r²SCAN gives Ti3WC4 in P63/mmc a magnetic moment per atom of 0.00 μB per atom. HSE06+D3 predicts that BiMgAsIBr in R3m has a magnetic moment per atom of 0.00 μB per atom. r2SCAN+rVV10 gives erbium niobium selenide (ErNb4Se8) in P63/mmc (remark: 4f moments left out) a magnetic moment per atom of 0.00 μB per atom. r²SCAN predicts that vanadium sulfide (V7S13) in P1 has a magnetic moment per atom of 0.45 μB per atom. r²SCAN gives LaYCo in Immm (remark: the magnetic order is undecided) a magnetic moment per atom of 0.00 μB per atom. r²SCAN gives thallium scandium oxide (Tl3Sc5O12) in R3 a magnetic moment per atom of 0.00 μB per atom. r2SCAN+rVV10 predicts that Au in P-3m1 has a magnetic moment per atom of 0.00 μB per atom. r2SCANh predicts that yttrium magnesium zirconium oxide (Y2MgZrO6) in P21/c has a magnetic moment per atom of 0.00 μB per atom. r²SCAN gives CdZnSeS in P222 a magnetic moment per atom of 0.00 μB per atom. r2SCAN+D4 gives BiSbTeS2 in Pnma a magnetic moment per atom of 0.00 μB per atom. r2SCAN+U gives hübnerite (MnWO4) a magnetic moment per atom of 0.00 μB per atom. r²SCAN gives Mg2InSbN4 in Pmn21 a magnetic moment per atom of 0.00 μB per atom. r²SCAN predicts that thallium barium lanthanum oxide (Tl2BaLa2O7) in P42/mnm has a magnetic moment per atom of 0.00 μB per atom. r2SCAN+rVV10 predicts that copper telluride (Cu7Te6) in P-3m1 has a magnetic moment per atom of 0.00 μB per atom. r²SCAN gives barium hafnium phosphide (BaHfP2) in P4/nmm a magnetic moment per atom of 0.00 μB per atom. r²SCAN gives intermetallic Ti2Ag2Al in I4/mmm a magnetic moment per atom of 0.00 μB per atom. vdW-DF-cx gives barium copper arsenide (Ba5CuAs3) in P63/mcm a magnetic moment per atom of 0.00 μB per atom. r2SCAN+D4 predicts that scandium tantalum sulfide (Sc3Ta2S10) in P-1 has a magnetic moment per atom of 0.00 μB per atom. r²SCAN gives intermetallic Pt3Au2 in R-3m a magnetic moment per atom of 0.00 μB per atom. r2SCAN+U+rVV10 predicts that nickel molybdenum fluoride (NiMo3F20) in P-1 (remark: the magnetic order is undecided) has a magnetic moment per atom of 0.08 μB per atom. r²SCAN predicts that Hf5W2C6O2 in R-3m has a magnetic moment per atom of 0.00 μB per atom. HSE06 gives LiGeSi7 in P-43m a magnetic moment per atom of 0.00 μB per atom. r²SCAN gives thallium cerium oxide (Tl2Ce2O7) in Fd-3m a magnetic moment per atom of 0.00 μB per atom. rev-vdW-DF2 gives brizziite (NaSbO3) a magnetic moment per atom of 0.00 μB per atom. r2SCAN0 predicts that BaPd7ClF15 in R3 has a magnetic moment per atom of 0.08 μB per atom. PBEsol predicts that yttrium hafnium nitride (YHf6N9) in R-3 has a magnetic moment per atom of 0.00 μB per atom. r2SCAN+U+rVV10 predicts that CoSi2O5 in C2/m (remark: the magnetic order is undecided) has a magnetic moment per atom of 0.00 μB per atom. HSE06 predicts that cesium aluminum arsenide (CsAlAs4) in Pnma has a magnetic moment per atom of 0.00 μB per atom. PBEsol predicts that barium iridium silicide (BaIrSi) in P4/nmm (remark: the magnetic order is undecided) has a magnetic moment per atom of 0.07 μB per atom. r2SCAN+rVV10 predicts that In8Al4SbAs11 in P1 has a magnetic moment per atom of 0.00 μB per atom. r²SCAN predicts that yttrium niobium nitride (YNbN2) in P63/mmc has a magnetic moment per atom of 0.00 μB per atom. r2SCAN+rVV10 gives Pr2SeS2 in Pnma (remark: 4f moments left out) a magnetic moment per atom of 0.00 μB per atom.